{"formula": "WC-type MoP", "case": "ε_biax = -3% in the (112̄0) plane", "xc": "GGA-PBEsol", "minimum optical phonon frequency ω_min at the Γ point (imaginary modes negative) [cm-1]": 432.7}
{"formula": "HfPdGa", "sg": "P-6m2", "xc": "PET-OMat-S (machine-learned potential)", "minimum optical phonon frequency ω_min at the Γ point (imaginary modes negative) [cm-1]": 85.13}
{"formula": "LuTaO₄ (lutetium tantalum oxide)", "sg": "P2/c, No. 13", "case": "+2.4% [010] uniaxial strain, lateral dimensions fixed", "xc": "PET-MAD-S 1.6 (machine-learned potential)", "minimum optical phonon frequency ω_min at the Γ point (imaginary modes negative) [cm-1]": 83.55}
{"formula": "BeCuGaTe₃ (beryllium copper gallium telluride)", "sg": "Cm, No. 8", "xc": "SevenNet-0+D3(BJ) (machine-learned potential)", "minimum optical phonon frequency ω_min at the Γ point (imaginary modes negative) [cm-1]": 47.19}
{"formula": "IrAsTe", "sg": "P213", "xc": "r²SCAN", "minimum optical phonon frequency ω_min at the Γ point (imaginary modes negative) [cm-1]": 104.8, "directionally averaged lattice thermal conductivity κL at 300 K [W/(m·K)]": 19.61, "isotropic average of the lattice thermal conductivity tensor at 300 K in the absence of isotopic disorder [W/(m·K)]": 20.21}
{"formula": "L12 VRh₃", "case": "uniaxial [111] strain of +0.75%", "xc": "GGA-PBEsol", "minimum optical phonon frequency ω_min at the Γ point (imaginary modes negative) [cm-1]": 119.9}
{"formula": "intermetallic CaLaPdZn₂", "sg": "Imm2, No. 44", "case": "ε_biax = -1.2% in the (100) plane", "xc": "r²SCAN", "minimum optical phonon frequency ω_min at the Γ point (imaginary modes negative) [cm-1]": 71.70}
{"formula": "InGa₃PBi₃", "sg": "Pmm2, No. 25", "xc": "r²SCAN", "minimum optical phonon frequency ω_min at the Γ point (imaginary modes negative) [cm-1]": 23.19}
{"formula": "PdCu2Sn4", "sg": "R-3m", "xc": "SevenNet-0 (machine-learned potential)", "minimum optical phonon frequency ω_min at the Γ point (imaginary modes negative) [cm-1]": 53.15}
{"formula": "YFeAl2", "sg": "Cmcm", "xc": "HSE", "remark": "doubtful: the run may have ended in a false, metastable or unconverged electronic or spin state", "minimum optical phonon frequency ω_min at the Γ point (imaginary modes negative) [cm-1]": -282.4}
{"formula": "ordered Sn₀.₇₅Ge₀.₂₅O₂", "sg": "R3̄, No. 148", "xc": "GGA-PBEsol", "minimum optical phonon frequency ω_min at the Γ point (imaginary modes negative) [cm-1]": 84.52, "directionally averaged lattice thermal conductivity κL at 300 K [W/(m·K)]": 9.404, "κph(300 K) perpendicular to the c axis [W/(m·K)]": 9.395, "c-axis lattice thermal conductivity at 300 K [W/(m·K)]": 9.423, "isotropic average of the lattice thermal conductivity tensor at 300 K in the absence of isotopic disorder [W/(m·K)]": 9.609}
{"formula": "Pb₂CdSnSe₄ (lead cadmium tin selenide)", "sg": "R3m, No. 160", "case": "+1.6% [0001] uniaxial strain, lateral dimensions fixed", "xc": "MACE-MPA-0 (machine-learned potential)", "minimum optical phonon frequency ω_min at the Γ point (imaginary modes negative) [cm-1]": 27.58}
{"formula": "intermetallic K₂PbSnBi₂", "sg": "P3m1, No. 156", "xc": "LDA", "minimum optical phonon frequency ω_min at the Γ point (imaginary modes negative) [cm-1]": 27.98}
{"formula": "Ca₆ZrS₈ (calcium zirconium sulfide)", "sg": "Fm3̄m, No. 225", "xc": "HSE", "minimum optical phonon frequency ω_min at the Γ point (imaginary modes negative) [cm-1]": 106.3}
{"formula": "Mo₂In₃Sb (molybdenum indium antimonide)", "sg": "Fmm2, No. 42", "xc": "PET-OMat-S (machine-learned potential)", "minimum optical phonon frequency ω_min at the Γ point (imaginary modes negative) [cm-1]": 81.28}
{"formula": "Al₄S₄TeSe", "sg": "Imm2, No. 44", "xc": "GGA-PBEsol", "minimum optical phonon frequency ω_min at the Γ point (imaginary modes negative) [cm-1]": 54.94, "average electronic part of the relative permittivity": 5.399, "long-wavelength refractive index n∞ averaged over polarisation directions": 2.324}
{"formula": "intermetallic Mg₂TaCu", "sg": "I4/mmm, No. 139", "xc": "PET-OMat-S (machine-learned potential)", "minimum optical phonon frequency ω_min at the Γ point (imaginary modes negative) [cm-1]": 85.34}
{"formula": "RaMgPH", "sg": "P3m1, No. 156", "case": "ε_biax = +1% in the (0001) plane", "xc": "HSE", "minimum optical phonon frequency ω_min at the Γ point (imaginary modes negative) [cm-1]": 119.0}
{"formula": "As4Se3", "sg": "R-3m", "xc": "r²SCAN+D3(BJ)", "minimum optical phonon frequency ω_min at the Γ point (imaginary modes negative) [cm-1]": 13.87}
{"formula": "Kr", "sg": "Pm3̄n, No. 223", "case": "6 GPa", "xc": "rVV10", "minimum optical phonon frequency ω_min at the Γ point (imaginary modes negative) [cm-1]": 43.65}
{"formula": "CuF₃ (copper fluoride)", "sg": "R3̄c, No. 167", "case": "ε_biax = -2.4% in the (101̄0) plane", "xc": "GGA-PBEsol", "minimum optical phonon frequency ω_min at the Γ point (imaginary modes negative) [cm-1]": 97.49}
{"formula": "ordered Zr₀.₅Hf₀.₅V₂", "sg": "F4̄3m, No. 216", "case": "keeping the ZrV₄W lattice", "xc": "r²SCAN", "minimum optical phonon frequency ω_min at the Γ point (imaginary modes negative) [cm-1]": 99.94}
{"formula": "Ga7PSb6", "sg": "I-4m2", "xc": "SevenNet-0 (machine-learned potential)", "minimum optical phonon frequency ω_min at the Γ point (imaginary modes negative) [cm-1]": 29.36}
{"formula": "intermetallic TaVSn₂", "sg": "I4mm, No. 107", "xc": "LDA", "minimum optical phonon frequency ω_min at the Γ point (imaginary modes negative) [cm-1]": 70.83}